DFT results

At the r2SCAN meta-GGA level, TaZr3Si4C8 in P1 (remark: doubtful: it includes the strain energy of another functional's geometry) shows a formation energy of -0.17 eV/atom.
When unstrained GaSe (phase not stated) is measured, the electron mass is 0.5 m_e (in the basal plane). According to HLE17, gamma-gallium(II) selenide in R3m (+1.5% uniaxial strain along [11-20], other dimensions held) has an average electron effective mass of 0.18 m_0.
At the r2SCAN meta-GGA level, L12 PtNi3 in Pm-3m (+3% uniaxial strain along [110]) shows an average volume per atom of 12.0 Å3/atom.
According to r2SCAN meta-GGA, PbPd2Lu2Li2Si in R3m has an elastic Debye temperature θ_D of 270.9 K.
According to TM, ordered Zr0.5Ti0.5Ir3 in Fm-3m (-0.8% uniaxial strain along [001]) has an average volume per atom of 14.7 Å3/atom.
According to r2SCAN meta-GGA, ordered Sc0.375Ga0.125Al0.5N in Cm (-1% biaxial strain in the (010) plane) has an average volume per atom of 11.8 Å3/atom.
At the DFT-LDA level, the potassium cobalt oxide KCoO2 in R-3m (remark: doubtful) shows a directionally averaged hole effective mass (harmonic mean) of 5.696 m_0.
According to HSE06 hybrid DFT, the copper chromium tin oxide CuCr2SnO6 in R3 has a highest spin moment of any atom of 2.894 μB.
At the HSE06+D3(BJ) level, CI2OS in P21/c shows a formation energy of -0.37 eV/atom.
At the r2SCAN meta-GGA level, the gold manganese oxide AuMnO2 in R-3m (on the lattice of AuCoO2) shows a net magnetic moment μ of 1.00 μB/atom.
At the HSE06 hybrid DFT level, LiTaS3 in Pnma (+2% biaxial strain in the (010) plane) shows a calculated lowest direct bandgap of 1.539 eV.
At the MS-B86bl level, intermetallic Ba2PtPdPb4 in Amm2 shows a DOS near E_F (about ±0.2 eV) of 0.376 states/eV per atom.
According to r2SCAN meta-GGA, intermetallic Y4PdAl3 in Pmm2 has a DOS near E_F (about ±0.2 eV) of 0.745 states/eV per atom.
At the DFT-LDA level, intermetallic TiTaCo4Ni2 in Pmm2 (remark: doubtful) shows a formation energy of -0.38 eV/atom.
At the MACE-MPA-0+D3(BJ) (machine-learned potential) level, SbS2 in C2/m shows an average volume per atom of 22.9 Å3/atom.
According to HSE06 hybrid DFT, the barium gold cadmium germanide BaAuCdGe2 in I-4m2 has a DOS near E_F (about ±0.2 eV) of 0.225 states/eV per atom.
At the DFT (PBEsol) level, RuCoNi2Al4 in Amm2 shows an average volume per atom of 12.0 Å3/atom.
At the rVV10 level, hexachlorobenzene (C6Cl6) in P21/c shows an average volume per atom of 18.4 Å3/atom.
According to r2SCAN meta-GGA, ordered Ge0.5Si0.5O2 in Cmmm has a lowest optical phonon frequency at Γ (imaginary shown as negative) of 195.7 cm-1, a mean clamped-ion dielectric constant of 3.608 and a direction-averaged n(0) of 1.899.
According to AM05, SbTe in Fm-3m (on the lattice of AsTe) has a DOS near E_F (about ±0.2 eV) of 0.488 states/eV per atom and an average v_F of 15.85 10⁵ m/s.
According to rev-vdW-DF2, ZnSnSCl2 in Cmcm (-0.8% uniaxial strain along [001]) has a calculated VBM–CBM gap of 2.12 eV.
According to HSE06+BSE, CIAs in Pmmn has an exciton binding energy (lowest direct state) of 2.271 eV and a lowest bright exciton energy of 2.822 eV.
According to vdW-DF3-opt1, ZrHf2Se3Te3 in P3m1 has a DOS near E_F (about ±0.2 eV) of 0.260 states/eV per atom.
At the PET-OMat-S (machine-learned potential) level, molybdenum phosphide (MoP) in P63/mmc (+2% biaxial strain in the (0001) plane, other dimensions held) shows a strain energy of 13.29 meV per atom and an avg. in-plane stress (+ = tension) of 7.163 GPa.
According to MACE-MPA-0 (machine-learned potential), Sr2NiAu in P63/mmc has a compression modulus of 26 GPa.
At the rev-vdW-DF2+SOC level, Ce2PdPt5Al4 in Cmmm (on the lattice of Ca2PdPt5Al4) (remark: doubtful) shows a DOS near E_F (about ±0.4 eV) of 1.595 states/eV per atom.
At the DFT (PBEsol) level, Hg3Zn5S7Se in P3m1 shows an average volume per atom of 21.9 Å3/atom.
At the HSE06 hybrid DFT level, GePb2C2Sn in I-4m2 shows a calculated VBM–CBM gap of 0.00 eV.
According to MACE-MPA-0 (machine-learned potential), intermetallic Sr4PdAu3 in Pmm2 (+0.75% uniaxial strain along [001]) has an average volume per atom of 29.9 Å3/atom.
At the RPA@r²SCAN level, half-Heusler CoVGe (remark: doubtful: it includes the strain energy of another functional's geometry) shows an E − E(P4/nmm) of -384.0 meV per atom.
At the MS1 level, B2S2O9 in C2 (at 1.5 GPa) shows a directionally averaged hole effective mass (harmonic mean) of 2.613 m_0.
According to SOGGA, the titanium molybdenum arsenide TiMoAs2 in Pmc21 has a DOS near E_F (about ±0.2 eV) of 0.414 states/eV per atom.